HSE06 run on polar orthorhombic Hf0.5Zr0.5O2 (space group 29) with cation-site Pr at 12.5% and compensating O vacancies on 3.12% of the O sublattice, σ = 0, single SQS configuration, Hf14Zr14Pr4O62 (remark: not checked against measurements; 4f levels left out) finished: calculated bandgap (counting any defect levels) = 5.25 eV
HSE06 on r2SCAN+rVV10 geometries run on SnS-type SiS monolayer, polar input structure, geometry optimized (remark: not checked against measurements; another form is lower than the polar one) finished: calculated bandgap = 2.09 eV
r2SCAN+rVV10 run on polar orthorhombic HfO2 (space group Pca2_1) with 3.12% of the cations replaced by Ba and 6.25% by Ta, σ = 0, single SQS configuration, Hf29Ta2BaO64 (remark: not checked against measurements) finished: calculated bandgap (counting any defect levels) = 3.85 eV
PBEsol run on t-ZrO2:Al (P42/nmc) with 12.5% Al on the cation sublattice and 3.12% charge-compensating V_O on the O sublattice, lattice-matched to the polar phase's (001) plane under 0% biaxial strain, own minimum-energy orientation, cation disorder from a single Zr28Al4O62 SQS (remark: not checked against measurements; the tetragonal cell is distorted, and is tetragonal only on average) finished: calculated bandgap (counting any defect levels) = 3.79 eV
HSE06 on r2SCAN+rVV10 geometries run on Ca-Zr co-doped wurtzite Al0.75Sc0.25N with 8.33% Ca and 8.33% Zr on the cation sites, σ = 0, single SQS configuration, Al28Sc12Zr4Ca4N48 (remark: this method missed its lab check) finished: calculated bandgap (counting any defect levels) = 3.13 eV
HSE06 on r2SCAN+rVV10 geometries run on manganese-doped zinc blende ZnO, 33.3 at.% on the cation sublattice, σ = 0, single SQS configuration, Zn32Mn16O48 (remark: this method missed its lab check; an electronic state is unsure; a structure has almost no gap, so the k-mesh may be too coarse) finished: calculated bandgap (counting any defect levels) = 0.94 eV
HSE06 run on monoclinic (P21/c) Hf0.5Zr0.5O2 with Sc on 6.25% of the cation sites and Cl on 3.12% of the anion sites, stress-free, one quasi-random Hf15Zr15Sc2O62Cl2 cell (remark: not checked against measurements) finished: calculated bandgap (counting any defect levels) = 5.37 eV
HSE06 on r2SCAN+rVV10 geometries run on beryllium and titanium co-doped GaN, hexagonal BN-like polymorph with planarity enforced, 4.17% and 4.17% of cation sites respectively, σ = 0, single SQS configuration, Ga44Be2Ti2N48 (remark: this method missed its lab check) finished: calculated bandgap (counting any defect levels) = 2.85 eV